DFT results

crystal  space group  case  method  r.m.s. atomic displacement √⟨u²⟩ relative to the lattice sites [angstrom]  max. principal strain vs. ideal crystal of equal volume, any cell, ±2 % points [%]
Al3Sc  Pm-3m, cubic  random distribution of Ru on the Al sublattice, 5.8 per 100 lattice sites, or 8% of the Al sites  GGA-PBEsol  0.09  0.1